{"compound": "Sn3Pt4PdLa2", "space_group": "No. 115", "method": "r²SCAN", "interband ε2 (0.5 eV)": 54, "interband ε2 (0.75 eV)": 35, "interband ε2 (1 eV)": 28, "interband ε2 (1.25 eV)": 23, "interband ε2 (1.5 eV)": 16, "interband ε2 (2 eV)": 14}
{"compound": "C12A7", "space_group": "No. 82", "method": "r²SCAN", "elastic constant (C16) [GPa]": -2.4}
{"compound": "Ru2In2Ga", "space_group": "P4/mbm", "method": "r²SCAN", "absorption of a small sphere in water (400 to 700 nm) [μm²/μm³]": 15, "absorption of a small sphere in water (700 to 1350 nm) [μm²/μm³]": 7.3}
{"compound": "Tl5AsBr8", "space_group": "No. 216", "method": "r²SCAN+rVV10", "distance to the next valence band [eV]": 0.63}
{"compound": "Ta2Mn3Fe", "space_group": "P63/mmc", "method": "r²SCAN", "quadrupole coupling size (Mn) [MHz]": 18.3, "highest NQR line (Mn) [MHz]": 5.27, "field gradient Vzz (Fe) [×10²¹ V/m²]": -3.88, "field gradient's asymmetry (Fe)": 0.14}
{"compound": "AlIn2Sr8", "space_group": "No. 71", "method": "r²SCAN", "width of hyperbolic range [eV]": 0.00, "mean interband ε2 from 800 to 2500 nm": 27}
{"compound": "IrRu3O8", "space_group": "No. 71", "method": "r²SCAN", "mean field temperature [K]": 344, "Curie Weiss temperature [K]": -312}
{"compound": "Mn5Ba5O14", "space_group": "No. 40", "method": "r²SCAN+U", "mean Bader charge (Ba) [e]": 1.60, "mean Bader charge (Mn) [e]": 1.85, "mean Bader charge (O) [e]": -1.23}
{"compound": "LaCa3Sb3", "space_group": "No. 198", "method": "r²SCAN+rVV10", "bulk over shear modulus": 1.65, "longitudinal sound speed [km/s]": 4.18, "transverse sound speed [km/s]": 2.42, "mean sound speed [km/s]": 2.69, "Debye temperature [K]": 255, "minimum lattice thermal conductivity [W/(m K)]": 0.51}
{"compound": "HfTiN", "space_group": "Pmn21", "method": "r²SCAN", "electrons per atom (filled shells, Hf 5d)": 2.8, "band centre from the Fermi level (filled shells, Hf 5d) [eV]": -2.37, "electrons per atom (filled shells, Ti 3d)": 2.7, "band centre from the Fermi level (filled shells, Ti 3d) [eV]": -1.99, "electrons per atom (filled shells, N 2p)": 4.1, "band centre from the Fermi level (filled shells, N 2p) [eV]": -5.27}
{"compound": "CaReBr6", "space_group": "R-3", "method": "r²SCAN+rVV10", "distance to the next valence band of its spin [eV]": 0.06}
{"compound": "Y3Au3Zn8", "space_group": "C2/m", "method": "r²SCAN", "absorption of a small sphere in water (400 to 700 nm) [μm²/μm³]": 20, "absorption of a small sphere in water (700 to 1350 nm) [μm²/μm³]": 4.1}